{"formula": "Sr2Pd4BiAsP2", "sg": "Amm2", "xc": "SCAN", "density of states within about 0.4 eV of the Fermi level [states/eV per atom]": 0.380, "energy of mixing from SrPd2AsP and SrPd2BiP in the I4mm structure [meV/atom]": -5.152}
{"formula": "Re2B", "sg": "I4/mcm", "case": "(101)-oriented surface, film 5.2 angstroms in thickness", "xc": "DFT-LDA", "surface energy [J/m2]": 3.68}